Computed values

[DFT-HSE06] monoclinic V₄FeMnO₁₂ (C2): high-frequency dielectric constant = 4.20, refractive index n = 2.05, optical anisotropy Δn = 0.036, optical reflectivity at photon energies below Eg = 0.118, electronic polarizability = 30.7 Å³ per formula unit